compound	symmetry	theory	computed E_gap [eV]
HfZrIrW3	R3m	r2SCAN+D3(BJ)	0.00
Pt₂V₃	Fmmm	r2SCAN	0.00